When AgInSn2Se2S4 (space group I41/amd) is calculated with r2SCAN, the theoretical density is 5.20 g/cm3, the energy relative to the most stable decomposition products is 5 meV per atom and the E_coh per atom is 3.37 eV per atom.
We ran r²SCAN+rVV10 on TaHS2 (space group P3m1) and found that its theoretical density is 6.78 g/cm3, its energy relative to the most stable decomposition products is 478 meV per atom, its E_coh per atom is 4.74 eV per atom and its density of states at the Fermi level is 0.07 per eV per atom.